Calculated properties

1. am-InGaZnO4, Ga atom (bonded to 4 O; 3.08 Å from the defect) at interstitial H (charge -1; as a hydroxyl; nearest metals Zn at 2.2 Å, Ga at 2.4 Å, Ga at 2.6 Å, In at 2.7 Å and Ga at 3.1 Å): LAK on r2SCAN geometries (remark: such values missed their lab check; a learned potential made the glass; the structure isn't a minimum in HSE06; metals trap two of the electrons, and in HSE06 such forms are almost never as stable as charge +1; includes a lasting rearrangement of the glass) quadrupole coupling C_Q of ⁷¹Ga -15.2 MHz